Computed values

hexagonal W3MoTe2Se6 [P-6m2, No. 187], for T = 300 K
functional: r2SCAN+rVV10
median vg of heat-carrying phonons along the direction of lowest κ: 1.3 km/s
median lifetime of the phonons responsible for heat conduction along the hardest heat-flow direction: 160 ps

monoclinic PtSnSe4 [P2/m, No. 10], for T = 300 K
functional: r2SCAN+rVV10
median vg of heat-carrying phonons along the direction of lowest κ: 0.86 km/s
median lifetime of the phonons responsible for heat conduction along the hardest heat-flow direction: 56 ps